Formula	Space group	Functional	Remark	Formation energy [eV/atom]	experimental value
CsBrCl2	R-3m, #166	HSE06 hybrid DFT	-	-1.15	-
Pb4GeSn3	P-43m	SCAN	doubtful: it includes the strain energy of another functional's geometry	0.08	-
ordered Ga0.4Al0.6N	Imm2, #44	DFT (PBEsol)	-	-1.15	-
TaZrSi2	Pmc2_1, #26	PET-OMat-S (machine-learned potential)	-	-0.68	-
ordered InTe0.5S0.5	R3m, #160	DFT-LDA	-	-0.38	-
Zr2CSb	R-3m, #166	PET-OMat-S (machine-learned potential)	-	-0.78	-
cinnabar (HgS)	P3_221, #154	RPA@r2SCAN	doubtful: it includes the strain energy of another functional's geometry	-0.27	formation enthalpy = -58.2 kJ/mol (298 K, red form)
ordered Zr0.5Ti1.5Ge	I4mm, #107	vdW-DF3-opt2	-	-0.68	-
BaNaBO3	C2/m, #12	DFT (PBEsol)	-	-2.58	-
ordered Mg0.5CdZn0.5SO	Pm, #6	DFT-LDA	-	-1.35	-
HgZnSn2Sb4	I-4	DFT (PBEsol)	-	0.02	-
SrBe2PAs	I4mm	TM	-	-0.67	-
MgCa2F6	P-31m	r2SCAN+rVV10	-	-4.00	-
AlAu	Pnma, #62	HSE06 hybrid DFT	-	-0.41	AlAu (β): formation enthalpy = -77.4 kJ/mol
Al6Ni2WNb3	R3m, #160	r2SCAN meta-GGA	-	-0.51	-
TiAg4Te3S	Cm, #8	HSE06 hybrid DFT	-	-0.44	-
AlCoPtZr	F-43m, #216	rev-vdW-DF2	not the ground state	-0.74	-
Mg5Cu3	Cmmm	TM	doubtful: it includes the strain energy of another functional's geometry	0.04	-
Ga2BP3	Imm2, #44	HSE06 hybrid DFT	-	-0.36	-
CdThF6	Fm-3m	HSE06 hybrid DFT	-	-3.53	-
Au5Y	P6/mmm, #191	vdW-DF-cx	doubtful: it includes the strain energy of another functional's geometry	-0.36	-
CuAgCoTi	P4mm, #99	DFT (PBEsol)	-	-0.05	-
RuVAs	F-43m, #216	DFT (PBEsol)	-	-0.35	-
Zr2CoSi2	Immm	DFT-LDA	doubtful: it includes the strain energy of another functional's geometry	-0.96	-
Mo2CSi	P6_3/mmc, #194	PET-OMAD-S (machine-learned potential)	-	-0.21	-
Zn4BeS4Se	R3m, #160	DFT (PBEsol)	-	-0.81	-
Cl3F	Cmc21	SCAN+rVV10	-	-0.36	-
Ir4YCa	F-43m, #216	DFT (PBEsol)	-	-0.61	-
AuPt2La	P4/mmm, #123	vdW-DF3-opt1	-	-0.76	-
Ca2Pd2In	Immm	HSE06 hybrid DFT	doubtful: it includes the strain energy of another functional's geometry	-0.81	-
ordered Hf4GaSi0.5Ge0.5	P422, #89	DFT (PBEsol)	-	-0.60	-
TiAs2O6F2	P-3, #147	BEEF-vdW	-	-1.90	-